Simulation summary

HSE06 ΔSCF on r2SCAN geometries predicts that an O atom (neighbours Ga at 1.84 Å (which has 4 O), Ga at 1.93 Å (5 O), In at 2.11 Å (5 O); 2.54 Å from the defect) at an O vacancy holding one H (charge +1; as H on metal; the missing O was bonded to 1 In, 1 Ga and 1 Zn; nearest metals Zn at 1.9 Å, In at 2.2 Å, Zn at 2.7 Å, Ga at 2.9 Å and In at 3.2 Å) in amorphous InGaZnO4 of low density (5.24 g/cm³) (remark: not checked against measurements; a learned potential made the glass; without the cell's charged background, about 0.2 eV higher per unit of positive charge) has an O 1s core-level binding energy shift relative to the O average in the defect-free film of 0.76 eV.